DFT results

PBEsol gives a (010) film of WIrRh (about 9 Å thick (on the ordered crystal's own axes), with Co for the outermost Ir) a density of electronic states g(E) within roughly 0.2 eV on either side of the Fermi level of 1.094 states/eV per atom, a degree of spin polarisation around EF of -24.29 % and a maximum site-projected spin moment of 1.262 μB.
r2SCAN+rVV10 predicts that FeNi2Pt (No. 119) has a density of electronic states g(E) within roughly 0.2 eV on either side of the Fermi level of 0.847 states/eV per atom, an avg. Fermi velocity vF of 2.859 10⁵ m/s, a degree of spin polarisation around EF of -66.17 % and a maximum site-projected spin moment of 3.262 μB.
r2SCAN gives a neutral Ag-on-I antisite defect (Ag_I) (site 2 of 2) in AgBr2GaI2 (No. 1) (30-atom simulation cell, with respect to the elemental phases) an E_f of 1.93 eV.
PBE0 gives AgCdS4TlZn (No. 82) (remark: doubtful: it includes the strain energy of another functional's geometry) a mixing energy relative to AgCd2TlS4 and AgZn2TlS4 in the I-42m structure of -1.637 meV per atom.
r2SCAN+rVV10 predicts that the (11-20) surface of CoNi2Cu (R-3m) (3.7 Å film) has a net magnetic moment μ of 0.90 μ_B/atom.
HISS+SOC gives the (11-20) surface plane of AsBr6CdTl (No. 149) (3.5 Å slab) a calculated direct band gap of 3.033 eV.
M06-SX predicts that Br3ClCs2I2Sn (No. 42) (remark: doubtful) has a hole eff. mass (directional harmonic avg.) of 1.046 mₑ.
r2SCAN+rVV10 gives P-site Sn (Sn_P) in AsHgP (No. 156) (site fraction 1/9) a calculated electronic gap between occupied and empty levels of 0.000 eV.
HSE06 predicts that a neutral Mo vacancy (V_Mo) (next to 12 Al) in Al9CuMo2 (No. 149) (36-atom simulation cell, with respect to the elemental phases) (remark: doubtful: it includes the strain energy of another functional's geometry) has an E_f of 3.17 eV.
HSE12s predicts that the (10-10) surface plane of Ag5Cu (No. 164) (12.3 Å slab) has a work function of 4.10 eV.
LDA predicts that the (111) surface plane of Cu3Sn (No. 221) (4.4 Å slab) (remark: doubtful: it includes the strain energy of another functional's geometry) has a surface formation energy of 1.10 J/m^2.
HSE06 gives Nb2FeNiSn2 (I-42d) a G_VRH of 83.91 GPa, a polycrystalline Young's modulus (Hill) of 216.4 GPa, a C11 of 315.3 GPa, a C12 of 98.56 GPa, a C13 of 98.88 GPa and a C33 of 319.1 GPa.
HSE03 predicts that Mo3NbSe6Te2 (No. 156) has a density of electronic states g(E) within roughly 0.4 eV on either side of the Fermi level of 0.227 states/eV per atom.
HSE06 gives Au2LaNi (No. 63) a calculated band gap of 0.00 eV.
r2SCAN predicts that FeMn3S6 (No. 148) has an a of 6.062 angstrom and a c of 16.71 angstrom.
r2SCAN predicts that La3Pd2Ag (R-3c) has an enthalpy of formation of -0.56 eV/atom.
As measured, undoped Y2O3 (cubic, Ia-3) has a band gap of 5.6 eV. HSE06 predicts that As substituting for O (4-fold site) in A-type Y2O3 (P-3m1) (3.7% As) has a calculated widest band gap in the vicinity of the Fermi level of 3.191 eV, a calculated electronic gap between occupied and empty levels of 0.458 eV, a total spin moment ms of the cell of 1 μB and a maximum site-projected spin moment of 0.339 μB.
PBEsol gives the (100) surface of CaPbO3 (Pnma) (11.8 Å film) a surface formation energy of 1.03 J/m^2.
PBEsol gives O-site P (P_O) in O2SrZn (No. 152) (site fraction 1/18) (remark: doubtful: this method may have relaxed the cell to another structure than the given one) a maximum site-projected spin moment of 0.322 μB.
optPBE-vdW predicts that C-site B (B_C) (site 1 of 2) in CGeSi (No. 8) (site fraction 1/12) has a density of electronic states g(E) within roughly 0.4 eV on either side of the Fermi level of 0.102 states/eV per atom.
HISS+SOC predicts that Ge6S3SeTe2 (No. 6) has a calculated widest band gap in the vicinity of the Fermi level of 0.869 eV and a calculated electronic gap between occupied and empty levels of 0.869 eV.
PBEsol gives the (100) surface plane of NbTaTi (No. 107) (8.2 Å slab) a density of electronic states g(E) within roughly 0.2 eV on either side of the Fermi level of 1.280 states/eV per atom.
HSE06 gives As-site P (P_As) in ordered InAs0.25Sb0.75 (No. 2) (site fraction 1/4) a density of electronic states g(E) within roughly 0.4 eV on either side of the Fermi level of 0.460 states/eV per atom.
r2SCAN gives Si-site Fe (Fe_Si) in GeMg2N4Si (No. 31) (site fraction 1/4) a total spin moment ms of the cell of 4 μB and a maximum site-projected spin moment of 3.046 μB.
PBEsol gives AlAsGa3N3 (No. 6) a density of electronic states g(E) within roughly 0.4 eV on either side of the Fermi level of 0.056 states/eV per atom.
LDA gives neutral H in an interstitial position (H_i) in AuKRbSb (No. 40) (32-atom host supercell) a calculated widest band gap in the vicinity of the Fermi level of 0.690 eV and a calculated electronic gap between occupied and empty levels of 0.000 eV.
r2SCAN gives ordered Mg0.5Hg0.5S (No. 8) a bulk modulus of 59 GPa.
r2SCAN predicts that the (010) surface plane of La2NiSb (No. 62) (6.7 Å slab) has a work function of 3.13 eV.
B1WC gives GaInMgTe4 (No. 82) a calculated widest band gap in the vicinity of the Fermi level of 2.173 eV and a calculated electronic gap between occupied and empty levels of 2.173 eV.
HSE06 gives Ru-site As (As_Ru) in L12 NbRu3 (site fraction 1/24) a density of electronic states g(E) within roughly 0.4 eV on either side of the Fermi level of 0.757 states/eV per atom.
HSE06+D3(BJ) predicts that Sn-site Pb (Pb_Sn) in Pt4Se10Sn (No. 164) (site fraction 1/4) (remark: doubtful: the average over energy may be far from the value at the Fermi level itself, and can even change the other way) has a density of electronic states g(E) within roughly 0.4 eV on either side of the Fermi level of 0.098 states/eV per atom.
BEEF-vdW gives Rb-site Sr (Sr_Rb) in ordered Rb0.8K0.2F (No. 87) (site fraction 1/12) a calculated widest band gap in the vicinity of the Fermi level of 5.756 eV and a calculated electronic gap between occupied and empty levels of 0.000 eV.